Calculated properties

tetragonal Al₃Co (space group P4/mmm), +1.6% biaxial strain in the (001) plane
functional: PBEsol
lowest optical phonon frequency at Γ (imaginary shown as negative): 104.1 cm⁻¹

cubic AuGeLi₂ (space group F-43m), on the lattice of Li2AuSn
functional: PBEsol
lowest optical phonon frequency at Γ (imaginary shown as negative): 84.55 cm⁻¹